Computed values

P at the Σ13 (510)[001] symmetric tilt grain boundary in bcc Mo (1.32 solute atoms per nm²) was studied in DFT-r2SCAN (remark: this method missed its lab check), where its lowest segregation energy E_seg,min with respect to the most stable solute site in bulk Mo (negative if bound) equals -2.47 eV.